r2SCAN+rVV10 gives a Cl atom (bonded to 3 Ru of the surface; one of 2 alike) of reacted GeCl4 (split into Cl2Ge (on O and Ru) and 2 × Cl (on Ru)) on Ru(0001) surface with a 1/4 ML p(2×2) oxygen adlayer in hcp hollow sites (adsorbate coverage of 0.99 per nm²) (remark: other products may be lower) a length of the shortest bond from chlorine to surface ruthenium of 2.44 angstrom, a longest adsorbate–surface Cl–Ru bond of 2.52 angstrom and a Δz above the uppermost heavy atom of the adsorbate-free surface of 0.8 angstrom.